{"formula": "ordered Cd0.5Hg0.5Te", "sg": "P4/mmm, #123", "case": "+0.75% strain applied along the [001] axis", "xc": "DFT (LDA)", "mean transverse strain [%]": -0.178}
{"formula": "Zr2GeSiO8", "sg": "P3", "case": "-1.5% uniaxial strain along [11-20]", "xc": "DFT (PBEsol)", "mean transverse strain [%]": 0.424}
{"formula": "Cd2PI", "sg": "R3m, #160", "case": "+3% strain applied along the [1-100] axis", "xc": "DFT (PBEsol)", "mean transverse strain [%]": -0.975}
{"formula": "alpha-KHF2", "case": "-0.75% strain applied along the [110] axis", "xc": "DFT (PBEsol)", "mean transverse strain [%]": 0.170}
{"formula": "LiC12", "sg": "P6/mmm", "case": "+2.4% uniaxial strain along [1-100]", "xc": "PBE+D3(BJ)", "mean transverse strain [%]": 0.019}
{"formula": "β-NaS", "sg": "P63/mmc, #194", "case": "+0.5% strain applied along the [0001] axis", "xc": "DFT (PBE)", "mean transverse strain [%]": -0.065}
{"formula": "Sn2GeSi", "sg": "P3m1", "case": "+1% uniaxial strain along [0001]", "xc": "DFT (PBE)", "mean transverse strain [%]": -0.283}
{"formula": "ScTaSbP", "sg": "P-6m2, #187", "case": "+2.4% strain applied along the [0001] axis", "xc": "DFT (PBEsol)", "mean transverse strain [%]": -0.944}
{"formula": "LiNb2AgO6", "sg": "R32, #155", "case": "+1% strain applied along the [0001] axis", "xc": "DFT (PBEsol)", "mean transverse strain [%]": -0.335}
{"formula": "ZrWMo4N6", "sg": "P3m1", "case": "-1.5% uniaxial strain along [1-100]", "xc": "DFT (r2SCAN)", "mean transverse strain [%]": 0.368}
{"formula": "ordered Hf0.5Zr0.5O2", "sg": "I41/a, #88", "case": "+1% strain applied along the [001] axis", "xc": "DFT (PBE)", "mean transverse strain [%]": -0.094}
{"formula": "ZrTiVN3", "sg": "P3m1, #156", "case": "-0.8% strain applied along the [1-100] axis", "xc": "DFT (r2SCAN)", "mean transverse strain [%]": 0.210}